Crystal  System  Theory  Remark  Result
gaseous pentakis(dimethylamido)niobium (Nb(NMe2)5)  Nb atom (bonded to 5 N), gas phase, single molecule  PBEsol ΔSCF on r²SCAN+rVV10 geometries  its lab check passed, but lacked some of these elements; its calibration, in a metal, may not carry over; less sure for a transition metal in a compound  vacuum-referenced Nb 3d5/2 core-level binding energy calibrated against one experimental peak 209.73 eV
uncovered (0001) face of ruthenium  Nb atom (bonded to 5 Cl, and to 3 Ru of the surface) of intact adsorbed NbCl5, θ = 0.99 nm⁻²  r²SCAN ΔSCF on r²SCAN+rVV10 geometries  its lab check passed, but had no case like this; its calibration, in a metal, may not carry over; less sure for a transition metal in a compound  Nb 3d5/2 BE (vs. E$_{F}$, one-point calibration to experiment) 204.32 eV
amorphous SiO$_{2}$ surface at a coverage of 4.1 OH per nm²  Nb atom (bonded to 5 Cl, and to O of the surface) of intact adsorbed NbCl5, θ = 0.69 nm⁻²  r²SCAN ΔSCF on r²SCAN+rVV10 geometries  its lab check passed, but had no case like this; one small patch, and a learned potential made the glass; the surface is metastable, as it has a lower form; its calibration, in a metal, may not carry over; less sure for a transition metal in a compound  Nb 3d5/2 core ionization energy (relative to the vacuum level of the surface with no adsorbate, calibrated using one experimental peak) 213.80 eV
gaseous niobium pentafluoride (NbF5)  Nb atom (bonded to 5 F), gas phase, single molecule  PBEsol ΔSCF on r²SCAN+rVV10 geometries  its lab check passed, but lacked some of these elements; its calibration, in a metal, may not carry over; less sure for a transition metal in a compound  vacuum-referenced Nb 3d5/2 core-level binding energy calibrated against one experimental peak 216.51 eV
uncovered (110) face of niobium  surface Nb atom (bonded to 14 Nb; 2.2 Å below the surface's top heavy atom; one of 16 alike)  RPBE ΔSCF on r²SCAN+rVV10 geometries  its lab check passed, but had no case like this  Nb 3d5/2 BE (vs. E$_{F}$, one-point calibration to experiment) 202.35 eV; E$_{B}$(Nb 3d5/2) − E$_{B}$(substrate Nb 3d5/2) 0.08 eV